With DFT-PBE, we obtain for ordered Hg0.5Zn0.5Se(11-20) (P3m1, No. 156) (4.1 Å thick) (remark: doubtful: it includes the strain energy of another functional's geometry) a surface energy of 0.2 J/m².